DFT-HSE06 predicts that TlSeS (#14) has a ⟨d⟩ from the Tl site to its 5 NNs of 2.775 Å.